Simulation summary

We ran DFT (LDA) on VPt3 [P63/mmc] and found that its D(E) averaged from about 0.2 eV below to about 0.2 eV above E<sub>F</sub> is 1.241 states/eV per atom, its maximum spin magnetic moment on a single atom is 0.000 μB and its DOS spin polarization near E<sub>F</sub> is 6.24 %. In the lab, VPt3 (phase not stated) shows an ordered moment of 1 μB (for V, 1.7 K, atomically ordered). When Hf<sub>3</sub>Te<sub>2</sub>Se [No. 155] is calculated with PET-OMat-S (machine-learned potential), the arithmetic mean of the Voigt and Reuss shear moduli is 71.73 GPa, the Hill-averaged Young's modulus is 178.7 GPa, the C<sub>11</sub> is 172.0 GPa, the C<sub>12</sub> is 71.55 GPa, the C<sub>13</sub> is 87.57 GPa and the C<sub>33</sub> is 234.3 GPa. We ran DFT-r2SCAN on Rb<sub>2</sub>CaSe<sub>2</sub>O<sub>8</sub> [No. 166] (-2.25% biaxial strain in the (0001) plane) and found that its average electron effective mass is 0.52 m_e. We ran PET-OMat-S (machine-learned potential) on IrNi5Cu4 [P4/mmm] and found that its compression modulus is 189 GPa.